Mo(110) slab with a p(2×1) array of O adatoms in threefold-coordinated hollows (½ monolayer), surface Mo atom (bonded to 2 H, O and 10 Mo; 1.1 Å below the adsorbate-free surface's top heavy atom) beside the adsorbed product of the step H2 → H* + H* (H2 dissociates at a bond to H), adsorbate coverage of 0.89 per nm² by RPBE ΔSCF on r2SCAN+rVV10 geometries (remark: the product may have lower forms) => Mo 3d5/2 core-level binding energy relative to EF (calibrated against one experimental peak) 228.11 eV, Mo 3d5/2 CLS relative to the substrate component 0.22 eV
low-density amorphous InGaZnO4 (4.75 g/cm³), O atom (bonded to 1 In and 2 Zn at 1.89 to 2.07 Å), pristine structure from quench run 7 by LAK on r2SCAN geometries (remark: such values missed their lab check; a learned potential made the glass; the sign means little, as η is near 1) => oxygen-17 quadrupolar coupling C_Q -2.84 MHz
amorphous Si40O70 cell representing SiOₓ at x = 1.75, one Ar atom, saddle point at a single cell's diffusion bottleneck, in an Si8O7 ring, centered 2.54 Å from the closest atom of the guest-free glass, closest contact d(Ar–O) = 2.77 Å by r2SCAN+rVV10 (remark: the glass is a bond-switching model) => rigid-host harmonic ω_max of the guest 210 1/cm, harmonic vibrational frequency of the guest's 2nd highest mode with the glass atoms frozen 110 1/cm
clean ruthenium (0001) surface, reaction MoO2Cl2 → MoO2Cl2* (between the inhibitors) at a full inhibitor layer of bis(dimethylamino)dimethylsilane (bound by SiMe2(NMe2)2 → SiC6H17N2* + ½ H2; 1.9 per nm²), 1.57 nm² slab cell, gas phase at 10 Pa by transition-state theory on rev-vdW-DF2//r2SCAN+rVV10 (remark: not checked against measurements; from a constrained structure, not a true saddle; the adsorbed precursor is ionized, so this holds only at about one per cell; the inhibitors move aside, over an unknown barrier; the top may be a constrained point on the way into the layer; with estimated vibrations) => Arrhenius activation energy for reaction from the adsorbed state (400 °C) 0.24 eV, common logarithm of the forward reaction rate coefficient (per second, from the adsorbed state) at 400 °C 10.4
Ar + Rh system (two neutral atoms in free space), for the lowest-energy unrestricted determinant found by scalar-relativistic PBE0 (remark: unlike r2SCAN's) => net number of unpaired spins at a separation of 0.25 Å 1
gaseous WOCl4, from the crystal with space group I4, 1 formula unit per primitive cell by rev-vdW-DF2 => total dipole moment 0.76 D, lowest harmonic frequency 41 1/cm
titanium nitride (Ti2N) in P4_2/mnm, no. 136, V_Ti–O complex, oxygen with 5 Ti and 2 N in its coordination shell by r2SCAN => energy quantum of the softest of the three localised oxygen vibrations with the host held fixed 41 meV, second-lowest of the three local vibrational mode energies of O (host atoms fixed) 54 meV, energy of the highest of the three local vibrational modes of O in a frozen host lattice 64 meV
tetragonal polymorph of HfO2 (P42/nmc) with 6.25% of its cations replaced by Al, one cation plane normal to the polar phase's b axis being filled before the adjacent one is started, and 1.56% of its O sites left vacant to balance the charge, relaxed lattice, Hf30Al2O63 simulation cell by LDA (remark: not checked against measurements; the cell is held, and may deform if free) => mean high-frequency relative permittivity 5.09